Calculated properties

1. Rh(acac)(CO) surface species (acac = 2,4-pentanedionate) on (111)-oriented Rh, acac: acetylacetonate: rev-vdW-DF2 length of the Rh–C bond in the adsorbed state 1.98 Å